{"formula": "Ag1 Mo3", "sg": "Immm, No. 71", "xc": "MACE-MPA-0 (machine-learned potential)", "remark": "without LO-TO splitting", "highest Γ-point phonon frequency [cm-1]": 185}
{"formula": "L21 HfRh₂Al", "xc": "HSE06", "remark": "without LO-TO splitting", "highest Γ-point phonon frequency [cm-1]": 265}
{"formula": "C1 Fe2 Si2 Y2", "sg": "C2/m, No. 12", "xc": "PET-OMat-S (machine-learned potential)", "remark": "without LO-TO splitting", "highest Γ-point phonon frequency [cm-1]": 865}
{"formula": "Cu1 Ir1 Sc1", "sg": "Cmcm, No. 63", "xc": "PET-OMAD-S (machine-learned potential)", "remark": "without LO-TO splitting", "highest Γ-point phonon frequency [cm-1]": 258}